First-principles data

## Ru3Nb2Ta in Pmma
r²SCAN results
density: 11.74 g/cm³
energy above the convex hull of competing phases: 4 meV per atom
E_coh: 6.97 eV per atom
Fermi-level density of states: 0.34 per eV per atom

## Os4ZrHf5 in P4/mmm
r²SCAN results
density: 15.98 g/cm³
energy above the convex hull of competing phases: 20 meV per atom
E_coh: 7.60 eV per atom
Fermi-level density of states: 0.41 per eV per atom

## V2B in I4/mcm
r²SCAN results
density: 6.00 g/cm³
energy above the convex hull of competing phases: 55 meV per atom
E_coh: 5.79 eV per atom
Fermi-level density of states: 0.58 per eV per atom

## AlFeTb in Amm2
r²SCAN results
density: 7.18 g/cm³
energy above the convex hull of competing phases: 31 meV per atom
Fermi-level density of states: 0.59 per eV per atom

## CoSi26C27 in F-43m
r²SCAN results
density: 3.30 g/cm³
E_coh: 6.35 eV per atom

## CdMg2Se3 in C2/c
r2SCAN+rVV10 results
density: 5.20 g/cm³
energy above the convex hull of competing phases: 35 meV per atom
E_coh: 3.37 eV per atom

## Y4In2O in P21/m
r²SCAN results
density: 5.39 g/cm³
energy above the convex hull of competing phases: 40 meV per atom
E_coh: 4.75 eV per atom
Fermi-level density of states: 0.33 per eV per atom

## W8Ta in I4/mmm
r²SCAN results
density: 18.91 g/cm³
energy above the convex hull of competing phases: 0 meV per atom
E_coh: 8.02 eV per atom
Fermi-level density of states: 0.35 per eV per atom

## Mn6UGe6 in P6/mmm
r²SCAN results
density: 8.62 g/cm³
energy above the convex hull of competing phases: 62 meV per atom
E_coh: 3.89 eV per atom
Fermi-level density of states: 0.40 per eV per atom

## BaGeN2 in Pbca
r²SCAN results
density: 6.26 g/cm³
energy above the convex hull of competing phases: 61 meV per atom
E_coh: 4.50 eV per atom

## In2AuBa in Cmcm
r²SCAN results
density: 8.16 g/cm³
E_coh: 3.20 eV per atom
Fermi-level density of states: 0.455 per eV per atom

## LiAlSiO4 in I-4, no spin
r²SCAN results
density: 2.62 g/cm³
E_coh: 6.00 eV per atom
lab value: LiAlSiO4 (low eucryptite, trigonal): density 2.67 g/cm³ (293 K)

## SnPdPr in Pnma
r²SCAN results
density: 8.48 g/cm³
energy above the convex hull of competing phases: -43 meV per atom
Fermi-level density of states: 0.65 per eV per atom

## Co3Pd in P63/mmc
r²SCAN results
density: 9.88 g/cm³
E_coh: 4.53 eV per atom
Fermi-level density of states: 0.46 per eV per atom

## Co2Mg3Gd4 in P2/m
r²SCAN results
density: 6.11 g/cm³
energy above the convex hull of competing phases: 11 meV per atom
E_coh: 3.50 eV per atom
Fermi-level density of states: 0.72 per eV per atom

## PdRhO2 in R-3m
r²SCAN results
density: 8.33 g/cm³
energy above the convex hull of competing phases: -19 meV per atom
E_coh: 4.54 eV per atom
Fermi-level density of states: 0.15 per eV per atom